Task: estimate the r2SCAN+SOC result for tetragonal CaVPt2Sn [I-4m2].
Answer: density of states within about 0.2 eV of the Fermi level 0.663 states/eV per atom

Q: What does r2SCAN give for Ti2MoC2 [Cm]?
A: The volume is 11.6 Å³ per atom.

Q: What does PBEsol give for monoclinic CdZn3Se2Te2 [Cm] (remark: doubtful)?
A: The mean electronic relative permittivity is 8.293 and the long-wavelength refractive index (mean over directions) is 2.880.

Q: What does MS2 give for hexagonal HfGe [P63/mmc] (wurtzite starting geometry) (remark: doubtful)?
A: The mean Fermi velocity is 5.032 10⁵ m/s.

Q: What does HISS give for YGaH6 [R-3m] (+2% biaxial strain in the (0001) plane)?
A: The density of states within about 0.2 eV of the Fermi level is 0.020 states/eV per atom, the energy relative to the unstrained cell is 3.842 meV/atom and the mean in-plane stress, positive in tension is 3.489 GPa.

Task: estimate the PBEsol result for monoclinic Mg3CdHg2Se6 [C2/m].
Answer: volume 27.9 Å³ per atom

Task: estimate the r2SCAN result for monoclinic Cd3In2GaSb3S3 [Cm].
Answer: volume 29.3 Å³ per atom

Q: What does LDA give for monoclinic MgCd2Zn3Te6 [Cm] (remark: doubtful: it includes the strain energy of another functional's geometry)?
A: The formation energy is -0.42 eV per atom.